First-principles data

| Crystal | Space group | System | Method | Remark | Result |
|---|---|---|---|---|---|
| amorphous In-Ga-Zn-O (In:Ga:Zn = 1:2:1) | - | Ga atom (bonded to 4 O; 2.84 Å from the defect) at an O vacancy (charge +2; the missing O was bonded to 1 In, 2 Ga and 1 Zn; nearest metals Ga at 2.4 Å, Zn at 2.5 Å, In at 2.5 Å, Ga at 2.8 Å and Ga at 3.6 Å) | r²SCAN | such values missed their lab check; a learned potential made the glass | gallium-71 quadrupolar coupling C_Q 16.9 MHz; ηQ 0.37 |
| gas-phase dissociative electron attachment e⁻ + SiHMe(OEt)2 → SiH(OEt)2 + CH3⁻ | - | - | CCSD(T)//ωB97X-D3(BJ) | not checked against measurements | thermochemical onset at 0 K 4.00 eV |
| the gas-phase dissociative ionization e⁻ + BMe2(NEt2) → BMe(NEt2) + CH3⁺ + 2 e⁻ | - | - | ωB97M-V//ωB97X-D3(BJ) | not checked against measurements | thermochemical onset at 0 K 14.19 eV |
| amorphous In-Ga-Zn-O (In:Ga:Zn = 4:2:3) | - | In atom (with a share of the trapped electrons; neighbours O at 2.20, 2.21, 2.33, 2.37 and 2.39 Å; nearest metal In at 3.18 Å; 2.86 Å from the defect) at interstitial H (charge -1; as a hydroxyl; nearest metals Zn at 2.5 Å, In at 2.7 Å, In at 2.7 Å, In at 2.9 Å and Ga at 3.1 Å) | r²SCAN | a learned potential made the glass; it may ionize in a larger cell; metals trap two of the electrons, and in HSE06 such forms are almost never as stable as charge +1 | gain ΔNs in sphere-integrated s-state occupation, referenced to the same atom in the defect-free system 0.08 |
| Ni2Si (dinickel silicide) | Pnma | substitutional Ni on the Si sublattice paired with a single Si vacancy | r²SCAN | not checked against measurements; a lower path may exist; uses lower magnetic states in which it wasn't relaxed | saddle-point volume minus initial-state volume for a jump along c 7.1 Å3; Vineyard prefactor of the jump rate, c-axis hop 5.7 THz; magnitude of the imaginary frequency at the saddle point along c 5.6 THz |
| the aqueous reaction CH3C(O)OOH + SiH(OH)(SiH3)2 → CH3COOH + SiH(OH)(SiH3)(OSiH3) | - | undissociated molecules at 1 mol/L in pure water, no explicit solvent | ωB97M-V/SMD//B3LYP-D4 | checked against only a few measurements | ΔG at 25 °C -530.8 kJ/mol; electronic energy of reaction -539.5 kJ/mol |
| gas-phase dissociation nBuNH2⁺ → CH3CH2CH2CH2NH + H⁺ | - | parent molecule: butylamine | ωB97M-V//ωB97X-D3(BJ) | not checked against measurements | E_diss at 0 K 9.08 eV |
| NO adsorbed on hydroxylated wurtzite ZnO(10-10), with 3.0 terminal OH, 3.0 bridging OH and 3.0 H2O per nm² | - | undissociated, 0.75 molecules/nm² | RPBE-D3//r2SCAN+rVV10 | not checked against measurements | energy of adsorption, negative when adsorption is favorable -0.18 eV |